crystal & symmetry & functional & result \\
\hline
orthorhombic bismuth niobate & Cmc2$_{1}$, no. 36 & r2SCAN+rVV10 & onset of strong absorption (10 per μm) 3.643 eV; reflectance at 589 nm 20.16 %; refractive index at 589 nm 2.630; extinction coefficient at 589 nm 0.000; refractive index at 193 nm 2.039; extinction coefficient at 193 nm 1.707 \\
hexagonal ZrMnGaC & P-6m2, no. 187 & PBEsol+DMFT & largest lasting moment of a d shell in the paramagnet 0.967 μB; largest instantaneous moment of a d shell 2.134 μB; mass enhancement of the quasiparticles 1.899 \\